{"formula": "AlIn₄P₄As", "sg": "No. 44", "case": "Cd_In (site 3 of 4), 1 out of 12", "xc": "DFT (PBEsol)", "substitution energy [eV]": 1.0}
{"formula": "thortveitite-type Sc₂Ge₂O₇", "sg": "No. 12", "case": "Pd_Ge, 1 out of 6", "xc": "AM05", "remark": "doubtful: it includes the strain energy of another functional's geometry", "substitution energy [eV]": 5.6}
{"formula": "NbLiO₂", "sg": "No. 194", "case": "Ni_Nb, 1 out of 8", "xc": "r2SCAN meta-GGA", "substitution energy [eV]": 4.5}
{"formula": "BiSb₂GaSe₆", "case": "Zn_Ga in a sheet, 1 out of 4", "xc": "HSE06 hybrid DFT", "remark": "doubtful: it includes the strain energy of another functional's geometry", "substitution energy [eV]": 0.4}
{"formula": "2H-NbS2", "sg": "P63/mmc", "case": "As substituting for S, 1 in 16", "xc": "HSE06+D3(BJ)", "remark": "doubtful: it includes the strain energy of another functional's geometry", "substitution energy [eV]": 1.8}
{"formula": "CuRh2O4", "sg": "Fd-3m", "case": "P substituting for O, 1 in 16", "xc": "DFT (PBEsol)", "remark": "doubtful", "substitution energy [eV]": 1.4}
{"formula": "Ag₂GeSiTe₄", "sg": "No. 42", "case": "Au_Ge, 1 out of 4", "xc": "r2SCAN meta-GGA", "remark": "doubtful", "substitution energy [eV]": -0.1}
{"formula": "Ta4V3Rh", "sg": "P4/mmm", "case": "Ti substituting for V (site 3 of 3), 1 in 12", "xc": "DFT (PBEsol)", "substitution energy [eV]": 0.3}
{"formula": "LaAgSeTe", "sg": "P21/c", "case": "I substituting for Te, 1 in 8", "xc": "r2SCAN meta-GGA", "substitution energy [eV]": 0.7}
{"formula": "Heusler SnPd₂Ti", "sg": "No. 225", "case": "Ag_Pd, 1 out of 16", "xc": "DFT (PBEsol)", "substitution energy [eV]": 1.2}
{"formula": "SnPb₃SSe₃", "sg": "No. 25", "case": "As_Se (site 2 of 3), 1 out of 12", "xc": "SevenNet-l3i5 (machine-learned potential)", "substitution energy [eV]": 1.0}
{"formula": "AgNCO", "sg": "No. 11", "case": "H_O, 1 out of 8", "xc": "HSE06+D3(BJ)", "remark": "doubtful: it includes the strain energy of another functional's geometry", "substitution energy [eV]": 1.7}